{"formula": "rearranged form of fluorinated wurtzite ZnO(10-10), with F", "case": "recoil ejection of ZnF from the surface, kick along the outward normal to the group ZnF as a whole with ligands that it shared with its neighbours, which has 3 Zn-F, 1 Zn-O and 1 F-Zn bonds to the surface and whose Zn lies 1.34 Å below the highest atom, 1.34 nm² cell at 0 K", "xc": "DFT-r2SCAN", "mean length of its Zn-F bonds to the surface (before the kick) [Å]": 2.07, "length of its Zn-O bond to the surface (before the kick) [Å]": 1.98, "length of its F-Zn bond to the surface (before the kick) [Å]": 1.92, "Zn-F bond length within the group (before the kick) [Å]": 1.92, "total Bader charge of the group (before the kick) [e]": 0.71, "Bader charge of the kicked Zn (before the kick) [e]": 1.44}